Calculations on Ir5Al3 (Cmmm, no. 65) with MN12-SX yield a near-Fermi-level density of states (DOS, window half-width ≈ 0.2 eV) of 0.336 states/eV per atom.

Calculations on LaScSi (P4/nmm, no. 129) with mBEEF yield a near-Fermi-level density of states (DOS, window half-width ≈ 0.2 eV) of 1.274 states/eV per atom.

With DFT-HSE06, we obtain for TiPt2In (Fm-3m, no. 225) (lattice fixed to that of TiNi2In) a near-Fermi-level density of states (DOS, window half-width ≈ 0.2 eV) of 0.522 states/eV per atom and a mean Fermi speed of 5.937 10⁵ m/s.

Calculations on MgAlIn2 (I-4m2, no. 119) (biaxial ε∥ = -1.5%, (001) plane) with LAK yield a near-Fermi-level density of states (DOS, window half-width ≈ 0.2 eV) of 0.371 states/eV per atom, a mean Fermi speed of 13.64 10⁵ m/s and an average of the two in-plane principal stresses (tension taken as positive) of -1.142 GPa.

With WC, we obtain for YPtPdIn (F-43m) a near-Fermi-level density of states (DOS, window half-width ≈ 0.2 eV) of 0.479 states/eV per atom and a mean Fermi speed of 7.087 10⁵ m/s.

With DFT-r2SCAN, we obtain for Mg4Pt3AuGa2 (C2) (+2% biaxial strain in the (001) plane) a near-Fermi-level density of states (DOS, window half-width ≈ 0.2 eV) of 0.291 states/eV per atom, a ΔE vs. the undeformed cell of 7.209 meV atom⁻¹ and an average of the two in-plane principal stresses (tension taken as positive) of 3.220 GPa.

With DFT-HSE06, we obtain for La2YO3 (P-3m1, no. 164) (biaxial ε∥ = -2.4%, (0001) plane) a near-Fermi-level density of states (DOS, window half-width ≈ 0.2 eV) of 0.380 states/eV per atom, a ΔE vs. the undeformed cell of 9.613 meV atom⁻¹ and an average of the two in-plane principal stresses (tension taken as positive) of -4.437 GPa.

With DFT-HSE06, we obtain for Ca2MnO3 (Immm, no. 71) a near-Fermi-level density of states (DOS, window half-width ≈ 0.2 eV) of 0.109 states/eV per atom, a degree of spin polarisation around EF of 21.67 % and a maximum spin magnetic moment on a single atom of 3.037 μB.

Calculations on ScIn2Al (P4/mmm, no. 123) (lattice fixed to that of YIn2Al) with DFT-HSE06 yield a near-Fermi-level density of states (DOS, window half-width ≈ 0.2 eV) of 0.510 states/eV per atom.

With HISS, we obtain for TiSn2 (I4/mmm, no. 139) a near-Fermi-level density of states (DOS, window half-width ≈ 0.2 eV) of 0.796 states/eV per atom and a mean Fermi speed of 5.280 10⁵ m/s.

Calculations on TaWAs2 (Imm2) (on the lattice of TaNbAs2) with optPBE-vdW yield a near-Fermi-level density of states (DOS, window half-width ≈ 0.2 eV) of 0.415 states/eV per atom and a mean Fermi speed of 4.336 10⁵ m/s.

Calculations on SrCd2As2 (R-3m, no. 166) with optB88-vdW yield a near-Fermi-level density of states (DOS, window half-width ≈ 0.2 eV) of 0.072 states/eV per atom.

Calculations on PtIr2 (P-3m1, no. 164) with PBEsol+SOC yield a near-Fermi-level density of states (DOS, window half-width ≈ 0.2 eV) of 1.119 states/eV per atom.

With r2SCAN+SOC, we obtain for ZrPt8 (I4/mmm, no. 139) a near-Fermi-level density of states (DOS, window half-width ≈ 0.2 eV) of 0.881 states/eV per atom.

With vdW-DF2, we obtain for HfPtPd2 (P4/mmm) a near-Fermi-level density of states (DOS, window half-width ≈ 0.2 eV) of 0.394 states/eV per atom and a mean Fermi speed of 2.346 10⁵ m/s.

With rev-vdW-DF2, we obtain for Au2SbTe (Amm2, no. 38) (remark: doubtful: it relaxed to a cell whose proportions differ from the given one's by over 8%) a near-Fermi-level density of states (DOS, window half-width ≈ 0.2 eV) of 0.475 states/eV per atom and a mean Fermi speed of 8.088 10⁵ m/s.

With DFT-PBEsol, we obtain for InSnBi (F-43m, no. 216) a near-Fermi-level density of states (DOS, window half-width ≈ 0.2 eV) of 0.671 states/eV per atom and a mean Fermi speed of 8.765 10⁵ m/s.

Calculations on AgNiP (F-43m, no. 216) with rSCAN yield a near-Fermi-level density of states (DOS, window half-width ≈ 0.2 eV) of 0.639 states/eV per atom and a mean Fermi speed of 6.102 10⁵ m/s.

With DFT (LDA), we obtain for Y3Mg2In (P4/mmm, no. 123) (lattice fixed to that of Y3Ag2In) a near-Fermi-level density of states (DOS, window half-width ≈ 0.2 eV) of 1.041 states/eV per atom.

Calculations on ZrNi2P2 (I4/mmm, no. 139) (biaxial ε∥ = +1%, (100) plane) with DFT-PBEsol yield a near-Fermi-level density of states (DOS, window half-width ≈ 0.2 eV) of 0.407 states/eV per atom, a ΔE vs. the undeformed cell of 2.810 meV atom⁻¹ and an average of the two in-plane principal stresses (tension taken as positive) of 3.299 GPa.

Calculations on Nb2Ru4Mo3 (P-3m1, no. 164) with HISS yield a near-Fermi-level density of states (DOS, window half-width ≈ 0.2 eV) of 0.557 states/eV per atom.

Calculations on AgIn (Amm2, no. 38) with MS-PBEl (remark: doubtful) yield a near-Fermi-level density of states (DOS, window half-width ≈ 0.2 eV) of 0.358 states/eV per atom.

Calculations on MoRhAg (Imm2) with WC yield a near-Fermi-level density of states (DOS, window half-width ≈ 0.2 eV) of 0.687 states/eV per atom and a mean Fermi speed of 3.975 10⁵ m/s.

With DFT (LDA), we obtain for VW (Cmmm, no. 65) a near-Fermi-level density of states (DOS, window half-width ≈ 0.2 eV) of 0.846 states/eV per atom and a mean Fermi speed of 5.296 10⁵ m/s.

With DFT-PBEsol, we obtain for KBiNb2O6 (P4mm, no. 99) a near-Fermi-level density of states (DOS, window half-width ≈ 0.2 eV) of 0.358 states/eV per atom, an arithmetic mean of the Voigt and Reuss shear moduli of 56.26 GPa, an aggregate Young's modulus Y (VRH) of 150.4 GPa, a single-crystal elastic constant C11 of 212.2 GPa, a single-crystal elastic constant C12 of 128.9 GPa and a single-crystal elastic constant C13 of 87.74 GPa.

Calculations on ordered Ti0.25Hf0.25Zr0.5 (Cmmm, no. 65) with OFR2 yield a near-Fermi-level density of states (DOS, window half-width ≈ 0.2 eV) of 1.512 states/eV per atom and a mean Fermi speed of 3.984 10⁵ m/s.

Calculations on Nb2PdSi2 (Immm, no. 71) (uniaxially strained by -1.5% along [100]) with HSE12s yield a near-Fermi-level density of states (DOS, window half-width ≈ 0.2 eV) of 0.239 states/eV per atom, a ΔE vs. the undeformed cell of 2.822 meV atom⁻¹ and a uniaxial stress (tension positive) of -3.861 GPa.

With DFT-r2SCAN, we obtain for TaNi2Si2 (I4/mmm, no. 139) (lattice fixed to that of HfNi2Si2) a near-Fermi-level density of states (DOS, window half-width ≈ 0.2 eV) of 0.437 states/eV per atom.

Calculations on MoRh2Al3 (P4/mmm, no. 123) with DFT-PBEsol yield a near-Fermi-level density of states (DOS, window half-width ≈ 0.2 eV) of 0.705 states/eV per atom, an arithmetic mean of the Voigt and Reuss shear moduli of 68.57 GPa, an aggregate Young's modulus Y (VRH) of 184.6 GPa, a single-crystal elastic constant C11 of 251.8 GPa, a single-crystal elastic constant C12 of 209.0 GPa and a single-crystal elastic constant C13 of 156.1 GPa.

Calculations on VCu (Pm-3m) with DFT-HSE06 yield a near-Fermi-level density of states (DOS, window half-width ≈ 0.2 eV) of 0.373 states/eV per atom and a mean Fermi speed of 2.438 10⁵ m/s.

Calculations on bcc W (uniaxially strained by +0.5% along [111]) with DFT-HSE06 yield a near-Fermi-level density of states (DOS, window half-width ≈ 0.2 eV) of 0.300 states/eV per atom and a mean Fermi speed of 9.690 10⁵ m/s.

With DFT-PBEsol, we obtain for VPdS2 (R-3m) a near-Fermi-level density of states (DOS, window half-width ≈ 0.2 eV) of 0.332 states/eV per atom, a mean Fermi speed of 4.364 10⁵ m/s, an arithmetic mean of the Voigt and Reuss shear moduli of 62.29 GPa, an aggregate Young's modulus Y (VRH) of 161.1 GPa, a single-crystal elastic constant C11 of 192.9 GPa and a single-crystal elastic constant C12 of 47.83 GPa.